Computed values

## SrAg2O2 (space group P-3m1)
RPA@r²SCAN results
formation energy from the elements: -1.17 eV atom⁻¹

## rhombohedral CoPtSi4 (space group #166)
r²SCAN results
formation energy from the elements: -0.44 eV atom⁻¹